Simulation summary

Calculations on ordered Sc0.5In0.5N (space group R-3m, no. 166) (uniaxially strained by +1.5% along [0001]) with DFT-PBE yield a mean lateral strain ε_lat of -0.272 %.